First-principles data

PBE gives the (100) surface of orthorhombic NiGe [Pnma] (8.0 Å film) a density of states within about 0.2 eV of the Fermi energy of 0.564 states/eV per atom.
PBE gives orthorhombic WTa [Cmmm, no. 65] a density of states within about 0.2 eV of the Fermi energy of 0.756 states/eV per atom and a mean Fermi speed of 6.336 10⁵ m/s.
LDA gives the tetragonal ZnBeCaGe2 (100) surface [P4/nmm, no. 129] (8.1 Å thick film) a density of states within about 0.2 eV of the Fermi energy of 0.260 states/eV per atom.
PBEsol predicts that a (10-10) slab of Ti (with a thickness of about 10 Å) has a density of states within about 0.2 eV of the Fermi energy of 1.621 states/eV per atom.
PBE+rVV10L gives the (010) surface of PtNiGe2 [P21/m] (5.4 Å film) a density of states within about 0.2 eV of the Fermi energy of 0.519 states/eV per atom.
LDA gives the (111) surface of Co3Au [Pm-3m] (8.4 Å film) (remark: doubtful) a density of states within about 0.2 eV of the Fermi energy of 1.002 states/eV per atom and a spin polarization near the Fermi level of -67.36 %.
PBE predicts that the orthorhombic RhIr (110) surface [Pmmm, no. 47] (6.7 Å thick film) has a density of states within about 0.2 eV of the Fermi energy of 1.562 states/eV per atom.
PBE gives the cubic AlCoNi (110) surface [F-43m, no. 216] (9.7 Å thick film) a density of states within about 0.2 eV of the Fermi energy of 1.334 states/eV per atom, a spin polarization near the Fermi level of -68.08 % and a max. atomic spin moment m_s of 1.309 Bohr magnetons.
LDA predicts that the orthorhombic NiCoFe (010) surface [Imm2, no. 44] (5.2 Å thick film) (remark: doubtful) has a density of states within about 0.2 eV of the Fermi energy of 1.328 states/eV per atom.
WC predicts that the L10 FeNi (101) surface (12.3 Å thick film) has a density of states within about 0.2 eV of the Fermi energy of 0.830 states/eV per atom, a spin polarization near the Fermi level of -54.57 % and a max. atomic spin moment m_s of 2.821 Bohr magnetons.
WC gives the hexagonal SnFe3 (0001) surface [P6_3/mmc, no. 194] (6.4 Å thick film) (remark: doubtful) a density of states within about 0.2 eV of the Fermi energy of 0.707 states/eV per atom and a spin polarization near the Fermi level of -26.53 %.
revPBE gives a (010) slab of ZrSi (roughly 10 Å in thickness, outermost Zr sites occupied by Pt) a density of states within about 0.2 eV of the Fermi energy of 0.479 states/eV per atom.
PW91 predicts that the rhombohedral RhRu (11-20) surface [R-3m, no. 166] (8.1 Å thick film) has a density of states within about 0.2 eV of the Fermi energy of 1.529 states/eV per atom.
PBEsol predicts that the (100) surface of HfTa4C5 [C2/m] (13.7 Å film) has a density of states within about 0.2 eV of the Fermi energy of 0.340 states/eV per atom.
PBE gives the (110) surface of TaNb3 [Fm-3m] (9.3 Å film) a density of states within about 0.2 eV of the Fermi energy of 1.317 states/eV per atom.
PBEsol gives trigonal CrMo3N4 [P-3m1, no. 164] a density of states within about 0.2 eV of the Fermi energy of 0.485 states/eV per atom, a Hill-averaged shear modulus G_H of 233.6 GPa, a Hill-averaged Young's modulus of 581.3 GPa, an elastic constant C11 of 647.5 GPa, an elastic constant C12 of 217.3 GPa and an elastic constant C13 of 221.2 GPa.